DFT results

| Compound | System | Method | Remark | Fermi contact term for ⁶⁹Ga [MHz] | Ga-69 dipolar hyperfine constant A<sub>dip</sub> (A∥ = A<sub>iso</sub> + 2A_dip) [MHz] |
|---|---|---|---|---|---|
| wurtzite gallium nitride | Be<sub>i</sub>-Mn<sub>Ga</sub> complex, charge +2, spin 2, about Cs symmetry, nucleus: Ga with 4 N at 1.94 to 1.98 Å, 3.15 Å from the atom with the most spin, mean of 2 alike | DD-PBE0 on HSE06 geometries | the isotropic part lacks core polarization | 9.36 | 0.61 |